formula	system	theory	remark	initial-state Ga 1s core-level binding energy shift relative to the Ga average in the defect-free film [eV]	initial-state Ga 1s core-level shift (CLS) from the same atom's binding energy in the pristine structure [eV]
amorphous InGaZnO4 of low density (4.75 g/cm³)	Ga atom (bonded to 4 O; 2.47 Å from the defect) at interstitial H (charge -1; as a hydroxyl; nearest metals Ga at 2.5 Å, Zn at 2.5 Å, Ga at 2.9 Å, Zn at 2.9 Å and Zn at 3.2 Å)	r²SCAN	not checked against measurements; a learned potential made the glass; metals trap two of the electrons, and in HSE06 such forms are almost never as stable as charge +1; includes a lasting rearrangement of the glass; without the cell's charged background, about 0.2 eV higher per unit of positive charge; with the core hole its sign may differ	0.12	0.06